First-principles data

formula; symmetry; method; computed VBM–CBM gap [eV]
orthorhombic Zr₂Te; #63; r²SCAN; 0.0